First-principles data

[Pd(C<sub>2</sub>H<sub>3</sub>O<sub>2</sub>)<sub>2</sub>(H<sub>2</sub>O)<sub>2</sub>] (solvent: water) (square planar, singlet, ligand bound by 2 carboxyl O; ligand, in any protonation state: acetate) was studied in B3LYP-D4/C-PCM with no outer waters, where its Pd–O_carboxyl bond distance equals 2.021 Å and its bond length R(Pd–OH₂) equals 2.050 Å.